According to r2SCAN+rVV10, the (100) face of Ba₂Sr₂Bi₂O [I4/mmm] (terminated by Ba₂Sr₂Bi₂O over Ba₂Sr₂Bi₂O) has a surface energy of 0.92 J m⁻². At the r2SCAN level, the (010) face of K₂TeOF₄ [Cmcm] (terminated by K over TeF₄, from the bulk band edges) shows an E_vac − E_CBM of 0.36 eV.